Computed values

Crystal & Space group & System & Functional & ⟨d(H–Ga)⟩ over 2 Ga neighbors of the defect H [Å] \\
\hline
wurtzite gallium nitride & - & H interstitial next to a N vacancy defect, charge 0, Cs symmetry & PBEsol at r²SCAN's lattice & 1.678 \\
β-Ga2O3 & C2/m & Sn on Ga's site next to interstitial H, charge 0, at a 6-fold site of Ga, Cs symmetry & HSE06 at r²SCAN's lattice & 1.704 \\